First-principles data

| Formula | Space group | Case | Functional | Result |
|---|---|---|---|---|
| IrCu$_{2}$Al$_{4}$ | Cmmm, No. 65 | under an applied pressure of 1.5 GPa | r2SCAN meta-GGA | D(E) averaged from about 0.2 eV below to about 0.2 eV above E$_{F}$ 0.225 states/eV per atom |
| ZrWCSi | R3m, No. 160 | - | SOGGA11 | D(E) averaged from about 0.2 eV below to about 0.2 eV above E$_{F}$ 0.316 states/eV per atom; average Fermi velocity 3.175 10⁵ m/s |
| MnRhCoGe | F-43m | -2% uniaxial strain along [111] | HSE06 hybrid DFT | D(E) averaged from about 0.2 eV below to about 0.2 eV above E$_{F}$ 0.243 states/eV per atom; electron spin polarization in an energy window around E$_{F}$ 44.08 %; maximum site-projected spin moment 3.837 μ_B |
| V$_{2}$GaC | P6$_{3}$/mmc, No. 194 | uniaxial strain ∥ [1-100]: -0.5% | HSE06 hybrid DFT | D(E) averaged from about 0.2 eV below to about 0.2 eV above E$_{F}$ 0.432 states/eV per atom |
| LuPb | I4$_{1}$/amd, No. 141 | cell parameters taken from UPb | DFT-LDA | D(E) averaged from about 0.2 eV below to about 0.2 eV above E$_{F}$ 0.399 states/eV per atom; average Fermi velocity 4.682 10⁵ m/s |
| Ta5Mo2 | C2/m | - | vdW-DF3-opt2 | D(E) averaged from about 0.2 eV below to about 0.2 eV above E$_{F}$ 0.892 states/eV per atom |
| Hf2Ni3CuGa2 | P3m1 | +1.5% uniaxial strain along [0001] | DFT (PBEsol) | D(E) averaged from about 0.2 eV below to about 0.2 eV above E$_{F}$ 0.459 states/eV per atom; strain-induced change in total energy 2.258 meV atom⁻¹; stress along the uniaxial loading direction (positive for tension) 3.399 GPa |
| In$_{4}$GaAs$_{3}$Sb$_{2}$ | Imm2, No. 44 | +1.5% isotropic strain within the (010) plane | DFT (PBEsol) | D(E) averaged from about 0.2 eV below to about 0.2 eV above E$_{F}$ 0.547 states/eV per atom; strain-induced change in total energy 4.481 meV atom⁻¹; average in-plane stress (tensile positive) 2.047 GPa |